Simulation summary

With PBEsol on HSE06 geometries, we obtain for Mo incorporated on the Hf sublattice in baddeleyite-type HfO₂ (charge -2, spin 1, about C1 symmetry, nucleus: Hf with 7 O at 1.99 to 2.28 Å, 3.93 Å from the atom with the most spin) (remark: this charge is never the stable one) a net spin on the atom (in its Voronoi cell) of 0.013 electrons.
Calculations on interstitial Rh in diamond cubic Si (space group Fd3̄m) (charge 0, spin 1/2, about C2v symmetry, nucleus: Si with 4 Si at 2.34 to 2.39 Å and 1 Rh at 2.50 Å, 2.5 Å from the atom with the most spin, mean of 2 alike) with DFT-HSE06 (remark: sensitive to the k-mesh) yield a net spin on the atom (in its Voronoi cell) of 0.049 electrons, a net s spin on the atom (in its PAW sphere) of 0.002 electrons, a net p spin on the atom (in its PAW sphere) of 0.024 electrons and a net d spin on the atom (in its PAW sphere) of -0.001 electrons.
Calculations on a Si self-interstitial in 4H-SiC (space group P6₃mc) (4H polytype, charge -1, spin 1/2, about C1 symmetry, nucleus: Si with 4 C at 1.88 to 1.92 Å, 2.91 Å from the atom with the most spin) with PBEsol on HSE06 geometries (remark: this charge is never the stable one) yield a net spin on the atom (in its Voronoi cell) of 0.042 electrons.